[r2SCAN+rVV10] hydroxylated wurtzite ZnO(0001) surface with 5.6 OH per nm² in bridge sites, O atom (in C2H5OZn; bonded to C and Zn, and to Zn of the surface) of the adsorbed product of the step O-ZnEt* + H2O2 → O-Zn(OEt)* + H2O (earlier: ZnEt2 binds at O-H and loses Et as C2H6), surface concentration Γ = 0.92 nm⁻² (remark: the slab has an unscreened polarization field; the product may have lower forms): bond length d(O-C) = 1.41 angstrom, bond length d(O-Zn) = 1.98 angstrom, length of the O-Zn bond to the substrate = 1.98 angstrom, vertical distance above the highest heavy atom of the adsorbate-free surface = 0.7 angstrom